Computed values

We ran HSEsol on ordered ZnSiAs0.5P1.5 [C2] and found that its net moment is 0.0 μB/atom.
We ran hybrid DFT (HSE06) on SnBaLi2Te4 [I-42m] and found that its net moment is 0.0 μB/atom.
We ran DFT (r2SCAN) on HgMg2S3 [Fdd2] and found that its net moment is 0.0 μB/atom.
We ran DFT (r2SCAN) on TlMg3Li6 [P2_1/m] and found that its net moment is 0.0 μB/atom.
We ran r2SCAN+rVV10 on Sc5Sb4S [I4/m] and found that its net moment is 0.0 μB/atom.
When InSe3 [P1] is calculated with rev-vdW-DF2, the net moment is 0.0 μB/atom.
We ran DFT (r2SCAN) on NbTiLaKO6 [F-43m] and found that its net moment is 0.0 μB/atom.
We ran DFT (r2SCAN) on Pt4Co [I4/mmm] and found that its net moment is 0.7 μB/atom.
We ran DFT (r2SCAN) on cubic perovskite NbSrO3 [Pm-3m] and found that its net moment is 0.0 μB/atom.
When Rb2Tl12Te7 [P-3] is calculated with hybrid DFT (HSE06), the net moment is 0.0 μB/atom.
We ran DFT (r2SCAN) on Cu9Ni2Y3 [Immm] and found that its net moment is 0.0 μB/atom.
When CaGeTe2 [R-3m] is calculated with DFT (r2SCAN), the net moment is 0.0 μB/atom.
When MgAg2GeTe4 [I-4] is calculated with DFT (r2SCAN), the net moment is 0.0 μB/atom.
When AlZnSbTe [P3m1] is calculated with hybrid DFT (HSE06), the net moment is 0.0 μB/atom.
We ran DFT (r2SCAN) on orthorhombic K3SbS4 and found that its net moment is 0.0 μB/atom.
We ran DFT (r2SCAN) on SnZr2Y [I4/mmm] and found that its net moment is 0.0 μB/atom.
We ran r2SCAN+rVV10 on Hf3NaS6 [P-3m1] and found that its net moment is 0.0 μB/atom.
We ran DFT (r2SCAN) on Ag3SrF6 [Cmmm] and found that its net moment is 0.0 μB/atom.
We ran hybrid DFT (HSE06) on ScIn(BO3)2 [R-3] and found that its net moment is 0.0 μB/atom.
We ran DFT (r2SCAN) on GaTa3O9 [Pmc21] and found that its net moment is 0.0 μB/atom.
When MgB9N [R-3m] is calculated with hybrid DFT (HSE06), the net moment is 0.0 μB/atom.
We ran r2SCAN+U on FePtO4 [Cmmm] and found that its net moment is 0.0 μB/atom.
When WNiO4 [P2_1/c] is calculated with DFT (r2SCAN), the net moment is 0.0 μB/atom.
We ran DFT (r2SCAN) on SrBPO5 [P3_121] and found that its net moment is 0.0 μB/atom.